Formula, Space group, Case, Method, Remark, Result
"MoOI–MoSi2(110) adsorption system (tetragonal substrate, molybdenum/silicon surface termination)", -, -, r²SCAN+rVV10//rev-vdW-DF2, the same calculation in rev-vdW-DF2 missed its lab check on binding energies, "ΔG_ads (harmonic approximation, 200 °C, 10 Pa) -4.04 eV; ΔG_ads (harmonic approximation, 300 °C, 10 Pa) -3.73 eV; ΔG_ads (harmonic approximation, 400 °C, 10 Pa) -3.43 eV"
fluorinated (-111) facet of m-HfO2 carrying 18.3 F per square nanometre, -, "reaction Hf(CH3CN)* + CH3CN(g) → Hf(CH3CN)2* at a top Hf atom (originally bonded to already come out onto the surface, 6.3 Å from its site, and has 6 F), on a reconstructed surface, cell area 1.31 nm²", RPBE//r²SCAN+rVV10, "not checked against measurements; the surface has many rebuilt forms, and lower ones may exist; the surface is metastable, as it has a lower form", reaction energy for uptake of the ligand -1.03 eV
otherwise clean AlN(11-20), -, "reaction NH2* → NH* + H* (decomposition of an adsorbed fragment; the group's H moves to a surface N atom that is three or more bonds from its site, and its N atom bonds to a surface Al atom that is two bonds from its site) at two bonded surface atoms (Al-NH2 and N-H), calculated in a cell of 1.07 square nanometers", r²SCAN+rVV10, charges from the smooth valence density, Bader atomic charge on the reacting Al centre at the saddle point 2.36 e; Bader atomic charge on the reacting H centre at the saddle point 0.50 e
reaction Al(N(CH3)2)* → Al* + N(CH3)2* on Al/Ni-terminated NiAl(110) precovered with 6.4 O per nm², -, 0.94 nm² of surface per periodic cell, rev-vdW-DF2, this method missed its lab check on clean surfaces' barriers; the surface itself rearranges; the search may have missed a lower arrangement of the layer, "energy barrier for the surface reaction from the adsorbed initial state 1.47 eV; reverse activation energy relative to the separately adsorbed products 0.73 eV; ETS(covered) − ETS(clean), both relative to the gas phase -0.50 eV"
HCl on Si-terminated NiSi2(111), -, -, detailed balance with unit sticking on optB88-vdW//rev-vdW-DF2, the same calculation in rev-vdW-DF2 missed its lab check on binding energies, log10 of the desorption rate constant in s⁻¹ at 200 °C 11.7; log10 of the desorption rate constant in s⁻¹ at 300 °C 11.9; log10 of the desorption rate constant in s⁻¹ at 400 °C 12.1
hydroxylated m-ZrO2(-111) with 4.5 × 10¹⁴ bridging OH/cm², -, "reaction O-H* + MoCl5 → O-MoCl4* + HCl at a full inhibitor layer of acetylacetone (enol) (bound by Hacac + OH* → C5H7O2* + H2O; 3.0 per nm²), cell footprint 1.33 nm²", r²SCAN+rVV10, an unconfirmed saddle, Bader net atomic charge of the reacting O at the saddle point -1.01 e; Bader net atomic charge of the reacting H at the saddle point 0.46 e; Bader net atomic charge of the reacting Mo at the saddle point 2.20 e; Bader net atomic charge of the reacting Cl at the saddle point -0.46 e
freestanding (001)-oriented brookite (Pbca) TiO2 film 6 cation layers thick, -, "orientation given for a 9.2 × 5.4 × 5.1 Å bulk cell, each surface carrying 5 adsorbed H2O per 50 Å²", LDA on r²SCAN+rVV10 geometries, not checked against measurements; some molecules are loosely bound and turn easily; sensitive to the arrangement of H, absolute vacuum-level difference between the two surfaces 0.79 eV
isolated Mn atom on substrate-free 1T-TiS2 single layer with a cross-layer S vacancy pair on nearest-neighbour top and bottom sites, -, -, HSE06+rVV10 on r²SCAN+rVV10 geometries, not checked against measurements; the empty opening is metastable, "Eb for penetration through the sheet, from the landing site 1.43 eV"
amorphous In-Ga oxide (In:Ga = 2:1), -, "O atom (bonded to 3 In at 2.02 to 2.39 Å), defect-free, quenched sample 1", LAK on r²SCAN geometries, such values missed their lab check; a learned potential made the glass, NQCC C_Q for ¹⁷O 5.12 MHz
"aqueous conversion of [In(C3H2O4)2(H2O)2]⁻ (octahedral, singlet, ligand bound by 4 carboxyl O) to [In(C3H2O4)(C3H3O4)(OH)(H2O)2]⁻ (octahedral, singlet, ligand bound by 3 carboxyl O, protonated at carboxyl O)", -, "balanced by liquid water; ligand, in any protonation state: malonate", ωB97M-V/SMD//B3LYP-D4 with no outer waters, not checked against measurements; a structure keeps a stray imaginary mode, standard Gibbs energy difference (products − reactants) at 25 °C 30.0 kJ/mol
Al5W, P6_322, 0.2 atomic percent excess tungsten, r²SCAN + dilute-defect thermodynamics, this method missed its lab check on diffusion in compounds, effective activation energy for Al-vacancy-mediated diffusion in the basal plane at 300 °C (formation + migration) 1.78 eV; effective activation energy for diffusion in the basal plane via the Al antisite-vacancy pair at 300 °C (formation + migration) 11.16 eV; effective activation energy for Al interstitial-mediated diffusion in the basal plane at 300 °C (formation + migration) 5.28 eV
"aqueous conversion of [FeF3(H2O)2]⁻ (trigonal bipyramidal, quintet) to [FeF3(H2O)3]⁻ (octahedral, quintet)", -, balanced with H2O(l), r²SCAN-D4/SMD//B3LYP-D4 with no outer waters, not checked against measurements, standard Gibbs energy difference (products − reactants) at 25 °C 15.1 kJ/mol